Calculated properties

We ran PBEsol on r2SCAN+rVV10 geometries on a shorted capacitor of wurtzite Al0.67Sc0.33N (0001) between Mo(110) electrodes (8 cation planes thick, ordered alloy with zigzag chains of the rarer cation, bcc Mo strained to fit the film, abrupt single-domain model, with 1/3 N added for each outermost cation at its top interface, at the bottom electrode) (remark: the same calculation in r2SCAN+rVV10 missed its lab check; an electrode reconstructed; includes any change in the interface's bonding) and found that its n-type Schottky barrier for P away from the electrode relative to P toward it is -0.34 eV.

When the short-circuited W(110)/Pca2_1-Hf0.5Zr0.5O2(001)/W(110) heterostructure (8 cation planes thick, ordered alloy, bcc W strained to fit the film, single domain, polarization counted from cubic fluorite, with Ga in place of all the outermost cations and 1/2 O removed for each outermost cation at its top interface, at the top electrode) is calculated with RPBE on r2SCAN+rVV10 geometries (remark: the same calculation in r2SCAN+rVV10 missed its lab check; an interface reacted; includes any change in the interface's bonding), the n-type Schottky barrier for P away from the electrode relative to P toward it is 0.94 eV.

When a shorted capacitor of polar (Pca21) Hf0.5Zr0.5O2 (001) between Mo(110) electrodes (8 cation planes thick, ordered alloy, bcc Mo strained to fit the film, single domain, polarization counted from cubic fluorite, with In in place of all the outermost cations and 1/2 O removed for each outermost cation at its top interface, at the bottom electrode) is calculated with PBEsol with a finer k-mesh on r2SCAN+rVV10 geometries (remark: the same calculation in r2SCAN+rVV10 missed its lab check; an interface reacted; includes any change in the interface's bonding), the n-type Schottky barrier for P away from the electrode relative to P toward it is 0.30 eV.

We ran RPBE on r2SCAN+rVV10 geometries on a shorted capacitor of polar (Pca21) ZrO2 (001) between W(110) electrodes (8 cation planes thick, bcc W strained to fit the film, abrupt single-domain model, polarization counted from cubic fluorite) (remark: the same calculation in r2SCAN+rVV10 missed its lab check; includes any change in the interface's bonding) and found that its n-type Schottky barrier for P away from the electrode relative to P toward it is -0.34 eV.

When a shorted capacitor of polar (Pca21) HfO2 (111) between Ru(0001) electrodes (6 cation planes thick, hcp Ru strained to fit the film, abrupt single-domain model, polarization counted from cubic fluorite, with 1/2 O removed for each outermost cation at its top interface, at the bottom electrode) is calculated with PBEsol on r2SCAN+rVV10 geometries (remark: the same calculation in r2SCAN+rVV10 missed its lab check; includes any change in the interface's bonding), the n-type Schottky barrier for P away from the electrode relative to P toward it is -0.28 eV.

We ran PBEsol on r2SCAN+rVV10 geometries on a shorted capacitor of polar (Pca21) Hf0.5Zr0.5O2 (001) on Ti-ended TiN(111) and under Pd(111) (8 cation planes thick, ordered alloy, rock-salt TiN and fcc Pd strained to fit the film, abrupt single-domain model, polarization counted from cubic fluorite, at the bottom electrode) (remark: the same calculation in r2SCAN+rVV10 missed its lab check; the top electrode is strained by up to 5.4%; includes any change in the interface's bonding) and found that its n-type Schottky barrier for P away from the electrode relative to P toward it is 0.67 eV.

We ran RPBE on r2SCAN+rVV10 geometries on a shorted capacitor of wurtzite Al0.86B0.14N (0001) between Ru(0001) electrodes (8 cation planes thick, ordered alloy with zigzag chains of the rarer cation, hcp Ru strained to fit the film, single domain) (remark: the same calculation in r2SCAN+rVV10 missed its lab check; an interface reacted; includes any change in the interface's bonding) and found that its n-type Schottky barrier for P away from the electrode relative to P toward it is -0.63 eV.

We ran LDA on r2SCAN+rVV10 geometries on a shorted capacitor of polar (Pca21) Hf0.5Zr0.5O2 (001) on Ti-ended TiN(111) and under Al(111) (8 cation planes thick, ordered alloy, rock-salt TiN and fcc Al strained to fit the film, abrupt single-domain model, polarization counted from cubic fluorite, at the top electrode) (remark: the same calculation in r2SCAN+rVV10 missed its lab check; the top electrode is strained by up to 6.9%; an electrode reconstructed; includes any change in the interface's bonding) and found that its n-type Schottky barrier for P away from the electrode relative to P toward it is -0.43 eV.

We ran PBEsol on r2SCAN+rVV10 geometries on an orthorhombic (Pca2_1) Hf0.5Zr0.5O2(001) ferroelectric capacitor with Ti-terminated TiN(111) electrodes at zero bias (8 cation planes thick, ordered alloy, rock-salt TiN strained to fit the film, abrupt single-domain model, polarization counted from cubic fluorite, with 1 O removed for each outermost cation at its top interface, at the top electrode) (remark: the same calculation in r2SCAN+rVV10 missed its lab check; a band edge is near the Fermi level in r2SCAN+rVV10, so carriers may spill into the film; electrons in the film probably pin an interface's barrier; includes any change in the interface's bonding) and found that its n-type Schottky barrier for P away from the electrode relative to P toward it is 0.81 eV.

When a short-circuited Al(001)/PbZr0.5Ti0.5O3(001)/Al(001) capacitor with a tetragonal P4mm film (16 cation planes thick, ending in (Zr,Ti)O2 below and PbO above, ordered alloy, fcc Al strained to fit the film, abrupt single-domain model, at the top electrode) is calculated with TASK on r2SCAN+rVV10 geometries (remark: the same calculation in r2SCAN+rVV10 missed its lab check; an electrode reconstructed; carriers spilled into the film in r2SCAN+rVV10, so barriers and fields reflect a pinned band edge, not the interface; includes any change in the interface's bonding), the n-type Schottky barrier for P away from the electrode relative to P toward it is 0.48 eV.

When a Pca2_1 Hf0.5Zr0.5O2(001) ferroelectric capacitor with Ir(001) electrodes under short-circuit boundary conditions (8-cation-layer film, cation-ordered, fcc Ir electrodes strained to the film's lattice, monodomain, sharp interfaces, polarization referenced to the cubic fluorite phase) is calculated with RPBE on r2SCAN+rVV10 geometries (remark: the same calculation in r2SCAN+rVV10 missed its lab check; the electrode is strained by up to 7.4%; an electrode reconstructed; includes any change in the interface's bonding), the n-type Schottky barrier for P away from the electrode relative to P toward it is -0.80 eV.

When a shorted capacitor of wurtzite Al0.67Sc0.33N (0001) between Pt(111) electrodes (8 cation planes thick, ordered alloy with zigzag chains of the rarer cation, fcc Pt strained to fit the film, abrupt single-domain model, with Hf in place of all the outermost cations at its top interface, at the top electrode) is calculated with PBEsol on r2SCAN+rVV10 geometries (remark: the same calculation in r2SCAN+rVV10 missed its lab check; includes any change in the interface's bonding), the n-type Schottky barrier for P away from the electrode relative to P toward it is 1.38 eV.

We ran PBEsol with a finer k-mesh on r2SCAN+rVV10 geometries on a shorted capacitor of polar (Pca21) HfO2 (001) between Ti-ended TiN(111) electrodes (10 cation planes thick, rock-salt TiN strained to fit the film, abrupt single-domain model, polarization counted from cubic fluorite) (remark: the same calculation in r2SCAN+rVV10 missed its lab check; includes any change in the interface's bonding) and found that its n-type Schottky barrier for P away from the electrode relative to P toward it is -0.08 eV.

We ran RPBE on r2SCAN+rVV10 geometries on an orthorhombic (Pca2_1) Hf0.5Zr0.5O2(001) ferroelectric capacitor with Ta-terminated TaN(111) electrodes at zero bias (8 cation planes thick, ordered alloy, rock-salt TaN strained to fit the film, abrupt single-domain model, polarization counted from cubic fluorite, with 1/2 O added and 1/2 H added for each outermost cation at its top interface, at the bottom electrode) (remark: the same calculation in r2SCAN+rVV10 missed its lab check; an electrode reconstructed; a band edge may be pinned at the Fermi level; includes any change in the interface's bonding) and found that its n-type Schottky barrier for P away from the electrode relative to P toward it is -0.74 eV.

When the short-circuited Nb(110)/Pca2_1-HfO2(001)/Nb(110) heterostructure (8 cation layers in the film, Nb (bcc, Im-3m) strained to the film's in-plane lattice, sharp-interface monodomain model, P defined with respect to cubic fluorite) is calculated with PBEsol on r2SCAN+rVV10 geometries (remark: the same calculation in r2SCAN+rVV10 missed its lab check; includes any change in the interface's bonding), the n-type Schottky barrier for P away from the electrode relative to P toward it is -0.45 eV.

When the short-circuited W(110)/Pca2_1-HfO2(001)/W(110) heterostructure (8 cation planes thick, bcc W strained to fit the film, abrupt single-domain model, polarization counted from cubic fluorite, with 1/2 H added for each outermost cation at its top interface, at the bottom electrode) is calculated with PBEsol with a finer k-mesh on r2SCAN+rVV10 geometries (remark: the same calculation in r2SCAN+rVV10 missed its lab check; includes any change in the interface's bonding), the n-type Schottky barrier for P away from the electrode relative to P toward it is -0.42 eV.

We ran TASK on r2SCAN+rVV10 geometries on a shorted capacitor of polar (Pca21) ZrO2 (001) between Ta-ended TaC(111) electrodes (8 cation planes thick, rock-salt TaC strained to fit the film, abrupt single-domain model, polarization counted from cubic fluorite) (remark: the same calculation in r2SCAN+rVV10 missed its lab check; includes any change in the interface's bonding) and found that its n-type Schottky barrier for P away from the electrode relative to P toward it is -0.83 eV.

We ran LDA on r2SCAN+rVV10 geometries on a Pca2_1 Hf0.5Zr0.5O2(111) ferroelectric capacitor with Pt(111) electrodes under short-circuit boundary conditions (6 cation planes thick, ordered alloy, fcc Pt strained to fit the film, abrupt single-domain model, polarization counted from cubic fluorite, with Y in place of all the outermost cations and 1/2 O removed for each outermost cation at its top interface, at the bottom electrode) (remark: the same calculation in r2SCAN+rVV10 missed its lab check; an electrode reconstructed; includes any change in the interface's bonding) and found that its n-type Schottky barrier for P away from the electrode relative to P toward it is -0.05 eV.

When a short-circuited IrAl(001)/Ga0.67Sc0.33N(0001)/IrAl(001) capacitor with a wurtzite film and Al-terminated electrodes (t = 8 cation layers, ordered zigzag chains of minority cations, IrAl (CsCl type) strained to film, monodomain, abrupt interfaces) is calculated with r2SCAN+rVV10 (remark: this method missed its lab check; includes any change in the interface's bonding), the n-type Schottky barrier for P away from the electrode relative to P toward it is -1.29 eV and the screening length λ_eff is -0.046 Å.

We ran r2SCAN+rVV10 on an orthorhombic (Pca2_1) Hf0.5Zr0.5O2(001) ferroelectric capacitor with O-terminated IrO2(100) electrodes at zero bias (8 cation planes thick, ordered alloy, rutile IrO2 strained to fit the film, abrupt single-domain model, polarization counted from cubic fluorite, with 1/2 O removed for each outermost cation at its top interface, at the top electrode) (remark: this method missed its lab check; an electrode reconstructed; includes any change in the interface's bonding) and found that its n-type Schottky barrier for P away from the electrode relative to P toward it is 0.63 eV and its screening length λ_eff is 0.079 Å.

When a shorted capacitor of tetragonal (P4mm) BaTiO3 (001) between Ru(0001) electrodes (11 cation planes thick, ending in BaO, hcp Ru strained to fit the film, single domain) is calculated with TASK on r2SCAN+rVV10 geometries (remark: the same calculation in r2SCAN+rVV10 missed its lab check; an interface reacted; includes any change in the interface's bonding), the n-type Schottky barrier for P away from the electrode relative to P toward it is -0.13 eV.

We ran TASK on r2SCAN+rVV10 geometries on a Pca2_1 Hf0.5Zr0.5O2(001) ferroelectric capacitor with Si-terminated CoSi2(001) electrodes under short-circuit boundary conditions (8 cation planes thick, ordered alloy, fluorite-type CoSi2 strained to fit the film, abrupt single-domain model, polarization counted from cubic fluorite, with 1 O added for each outermost cation at its top interface, at the top electrode) (remark: the same calculation in r2SCAN+rVV10 missed its lab check; the electrode is strained by up to 5.1%; an electrode reconstructed; includes any change in the interface's bonding) and found that its n-type Schottky barrier for P away from the electrode relative to P toward it is 0.25 eV.

When a short-circuited Cu(001)/PbZr0.5Ti0.5O3(001)/Cu(001) capacitor with a tetragonal P4mm film (16 cation planes thick, ending in (Zr,Ti)O2 below and PbO above, ordered alloy, fcc Cu strained to fit the film, single domain, at the bottom electrode) is calculated with RPBE on r2SCAN+rVV10 geometries (remark: the same calculation in r2SCAN+rVV10 missed its lab check; an interface reacted; a band edge may be pinned at the Fermi level; includes any change in the interface's bonding), the n-type Schottky barrier for P away from the electrode relative to P toward it is 1.02 eV.

We ran TASK on r2SCAN+rVV10 geometries on a shorted capacitor of wurtzite Al0.67Sc0.33N (0001) on Ti-ended TiN(111) and under W(110) (8 cation planes thick, ordered alloy with zigzag chains of the rarer cation, rock-salt TiN and bcc W strained to fit the film, abrupt single-domain model, at the bottom electrode) (remark: the same calculation in r2SCAN+rVV10 missed its lab check; the bottom electrode is strained by up to 5.6%; includes any change in the interface's bonding) and found that its n-type Schottky barrier for P away from the electrode relative to P toward it is -1.23 eV.

We ran TASK on r2SCAN+rVV10 geometries on a shorted capacitor of wurtzite Al0.67Sc0.33N (0001) between Ti-ended TiN(111) electrodes (8 cation planes thick, ordered alloy with zigzag chains of the rarer cation, rock-salt TiN strained to fit the film, single domain, with 1/3 F added for each outermost cation at its top interface, at the top electrode) (remark: the same calculation in r2SCAN+rVV10 missed its lab check; the electrode is strained by up to 5.6%; an interface reacted; a band edge is near the Fermi level in r2SCAN+rVV10, so carriers may spill into the film; includes any change in the interface's bonding) and found that its n-type Schottky barrier for P away from the electrode relative to P toward it is -1.00 eV.

We ran PBEsol with a finer k-mesh on r2SCAN+rVV10 geometries on a short-circuited VN(001)/BaTiO3(001)/VN(001) heterostructure with BaTiO3 in the tetragonal P4mm phase (16 cation planes thick, ending in TiO2 below and BaO above, rock-salt VN strained to fit the film, abrupt single-domain model, at the top electrode) (remark: the same calculation in r2SCAN+rVV10 missed its lab check; carriers spilled into the film in r2SCAN+rVV10, so barriers and fields reflect a pinned band edge, not the interface; includes any change in the interface's bonding) and found that its n-type Schottky barrier for P away from the electrode relative to P toward it is -0.41 eV.

We ran LDA on r2SCAN+rVV10 geometries on a Pca2_1 ZrO2(111) ferroelectric capacitor with Pd(111) electrodes under short-circuit boundary conditions (MFM stack with abrupt interfaces, single-domain FE of 6 cation layers, FCC palladium strained to the FE lattice, P counted from nonpolar cubic fluorite) (remark: the same calculation in r2SCAN+rVV10 missed its lab check; includes any change in the interface's bonding) and found that its n-type Schottky barrier for P away from the electrode relative to P toward it is 0.15 eV.

We ran spin-polarized r2SCAN+rVV10 on geometries relaxed without spin on a shorted capacitor of polar (Pca21) Hf0.5Zr0.5O2 (001) between V(110) electrodes (8 cation planes thick, ordered alloy, bcc V strained to fit the film, abrupt single-domain model, polarization counted from cubic fluorite) (remark: the same calculation in r2SCAN+rVV10 missed its lab check; includes any change in the interface's bonding) and found that its n-type Schottky barrier for P away from the electrode relative to P toward it is 0.46 eV.

We ran PBEsol on r2SCAN+rVV10 geometries on a wurtzite Zn0.67Mg0.33O(0001) capacitor with short-circuited Au(111) electrodes (single-domain film of 8 cation layers, minority cations ordered in zigzag chains, sharp interfaces, fcc Au electrodes strained to the film lattice) (remark: the same calculation in r2SCAN+rVV10 missed its lab check; an electrode reconstructed; a band edge may be pinned at the Fermi level; includes any change in the interface's bonding) and found that its n-type Schottky barrier for P away from the electrode relative to P toward it is 0.49 eV.

We ran PBEsol with a finer k-mesh on r2SCAN+rVV10 geometries on a shorted capacitor of wurtzite Al0.75Y0.25N (0001) between C-ended TaC(111) electrodes (8 cation planes thick, ordered alloy with zigzag chains of the rarer cation, rock-salt TaC strained to fit the film, abrupt single-domain model) (remark: the same calculation in r2SCAN+rVV10 missed its lab check; the electrode is strained by up to 6.2%; includes any change in the interface's bonding) and found that its n-type Schottky barrier for P away from the electrode relative to P toward it is -0.82 eV.

When a short-circuited TaN(111)/Al0.86Sc0.14N(0001)/TaN(111) capacitor with a wurtzite film and Ta-terminated electrodes (monodomain ordered-alloy ferroelectric (zigzag minority-cation chains) 8 cation layers thick, B1 TaN constrained to its in-plane lattice, abrupt interfaces) is calculated with PBEsol with a finer k-mesh on r2SCAN+rVV10 geometries (remark: the same calculation in r2SCAN+rVV10 missed its lab check; an electrode reconstructed; includes any change in the interface's bonding), the n-type Schottky barrier for P away from the electrode relative to P toward it is -0.17 eV.

When a tetragonal P4mm PbZr0.5Ti0.5O3(001) slab between two Co-terminated CoAl(001) contacts held at the same potential (16 cation planes thick, ending in (Zr,Ti)O2 below and PbO above, ordered alloy, CsCl-type CoAl strained to fit the film, abrupt single-domain model, at the top electrode) is calculated with PBEsol with a finer k-mesh on r2SCAN+rVV10 geometries (remark: the same calculation in r2SCAN+rVV10 missed its lab check; sensitive to spin; a band edge is near the Fermi level in r2SCAN+rVV10, so carriers may spill into the film; includes any change in the interface's bonding), the n-type Schottky barrier for P away from the electrode relative to P toward it is 0.94 eV.